Calculated properties

LuHfC$_{2}$ (space group R$\bar{3}$m, rhombohedral) was studied in G0W0@r²SCAN, where its lifetime of electrons at 2 eV by G0W0 equals 9.1 fs, its inelastic mean free path of electrons at 2 eV by G0W0 equals 8.7 nm, its inelastic mean free path of electrons at 5 eV by G0W0 equals 2.5 nm, its lifetime of holes at 2 eV by G0W0 equals 2.6 fs and its inelastic mean free path of holes at 2 eV by G0W0 equals 0.7 nm.

Sn$_{5}$Te$_{4}$I (space group I4/m, tetragonal) (start: r²SCAN) was studied in G0W0@r²SCAN, where its lifetime of electrons at 2 eV by G0W0 equals 6.2 fs, its inelastic mean free path of electrons at 2 eV by G0W0 equals 5.8 nm, its lifetime of holes at 2 eV by G0W0 equals 16.9 fs, its inelastic mean free path of holes at 2 eV by G0W0 equals 9.3 nm and its inelastic mean free path of electrons at 5 eV by G0W0 equals 1.7 nm.

Sc$_{3}$HfN$_{4}$ (space group Pm$\bar{3}$m, cubic) was studied in G0W0@r²SCAN, where its lifetime of electrons at 2 eV by G0W0 equals 7.0 fs, its inelastic mean free path of electrons at 2 eV by G0W0 equals 5.8 nm and its inelastic mean free path of electrons at 5 eV by G0W0 equals 1.1 nm.

Within G0W0@r²SCAN, TiTaS$_{4}$ (space group P2/m, monoclinic) (start: r²SCAN) is found to have a lifetime of electrons at 2 eV by G0W0 of 1.7 fs, an inelastic mean free path of electrons at 2 eV by G0W0 of 0.3 nm, a lifetime of holes at 2 eV by G0W0 of 6.9 fs, an inelastic mean free path of holes at 2 eV by G0W0 of 3.1 nm and an inelastic mean free path of electrons at 5 eV by G0W0 of 0.7 nm.

ScZn3 (space group Pm-3m) was studied in G0W0@r²SCAN, where its lifetime of electrons at 2 eV by G0W0 equals 4.5 fs, its inelastic mean free path of electrons at 2 eV by G0W0 equals 2.7 nm, its inelastic mean free path of electrons at 5 eV by G0W0 equals 0.6 nm, its lifetime of holes at 2 eV by G0W0 equals 3.8 fs and its inelastic mean free path of holes at 2 eV by G0W0 equals 3.7 nm.

PbSn$_{2}$As$_{2}$ (space group R$\bar{3}$m, rhombohedral) was studied in G0W0@r²SCAN, where its lifetime of electrons at 2 eV by G0W0 equals 11.9 fs, its inelastic mean free path of electrons at 2 eV by G0W0 equals 16.3 nm, its inelastic mean free path of electrons at 5 eV by G0W0 equals 2.3 nm, its lifetime of holes at 2 eV by G0W0 equals 11.4 fs and its inelastic mean free path of holes at 2 eV by G0W0 equals 9.3 nm.

Within G0W0@r²SCAN, TaMo (space group Cmmm, orthorhombic) is found to have a lifetime of electrons at 2 eV by G0W0 of 16.9 fs, an inelastic mean free path of electrons at 2 eV by G0W0 of 10.3 nm, an inelastic mean free path of electrons at 5 eV by G0W0 of 1.1 nm, a lifetime of holes at 2 eV by G0W0 of 5.5 fs and an inelastic mean free path of holes at 2 eV by G0W0 of 1.7 nm.

Within G0W0@r²SCAN, HgZn$_{2}$Al$_{2}$ (space group Immm, orthorhombic) is found to have a lifetime of electrons at 2 eV by G0W0 of 14.2 fs, an inelastic mean free path of electrons at 2 eV by G0W0 of 21.2 nm, an inelastic mean free path of electrons at 5 eV by G0W0 of 4.4 nm, a lifetime of holes at 2 eV by G0W0 of 12.5 fs and an inelastic mean free path of holes at 2 eV by G0W0 of 15.7 nm.

Sc$_{3}$ZrN$_{3}$ (space group I$\bar{4}$3m, cubic) was studied in G0W0@r²SCAN, where its lifetime of electrons at 2 eV by G0W0 equals 3.8 fs, its inelastic mean free path of electrons at 2 eV by G0W0 equals 0.8 nm, its inelastic mean free path of electrons at 5 eV by G0W0 equals 0.2 nm, its lifetime of holes at 2 eV by G0W0 equals 2.1 fs and its inelastic mean free path of holes at 2 eV by G0W0 equals 0.3 nm.

Within G0W0@r²SCAN, BiSb$_{2}$As (space group R3m, rhombohedral) is found to have a lifetime of electrons at 2 eV by G0W0 of 14.7 fs, an inelastic mean free path of electrons at 2 eV by G0W0 of 15.9 nm, an inelastic mean free path of electrons at 5 eV by G0W0 of 1.7 nm, a lifetime of holes at 2 eV by G0W0 of 21.5 fs and an inelastic mean free path of holes at 2 eV by G0W0 of 18.5 nm.

Within G0W0@r²SCAN, TcGe (space group P2$_{1}$3, cubic) is found to have a lifetime of electrons at 2 eV by G0W0 of 5.1 fs, an inelastic mean free path of electrons at 2 eV by G0W0 of 1.3 nm, an inelastic mean free path of electrons at 5 eV by G0W0 of 0.8 nm, a lifetime of holes at 2 eV by G0W0 of 3.9 fs and an inelastic mean free path of holes at 2 eV by G0W0 of 1.0 nm.

In3SbTe2 (space group Immm) (start: r²SCAN) was studied in G0W0@r²SCAN, where its lifetime of electrons at 2 eV by G0W0 equals 9.0 fs, its inelastic mean free path of electrons at 2 eV by G0W0 equals 6.4 nm, its lifetime of holes at 2 eV by G0W0 equals 7.6 fs, its inelastic mean free path of holes at 2 eV by G0W0 equals 5.1 nm and its inelastic mean free path of electrons at 5 eV by G0W0 equals 2.2 nm.

Within G0W0@r²SCAN, Hf4CN3 (space group R-3m) (start: r²SCAN) is found to have a lifetime of electrons at 2 eV by G0W0 of 7.7 fs, an inelastic mean free path of electrons at 2 eV by G0W0 of 7.5 nm, a lifetime of holes at 2 eV by G0W0 of 9.8 fs, an inelastic mean free path of holes at 2 eV by G0W0 of 8.6 nm and an inelastic mean free path of electrons at 5 eV by G0W0 of 1.1 nm.

Within G0W0@r²SCAN, TlBiSe$_{2}$ (space group P4/mmm, tetragonal) is found to have a lifetime of electrons at 2 eV by G0W0 of 4.8 fs, an inelastic mean free path of electrons at 2 eV by G0W0 of 6.9 nm, an inelastic mean free path of electrons at 5 eV by G0W0 of 1.8 nm, a lifetime of holes at 2 eV by G0W0 of 7.1 fs and an inelastic mean free path of holes at 2 eV by G0W0 of 4.2 nm.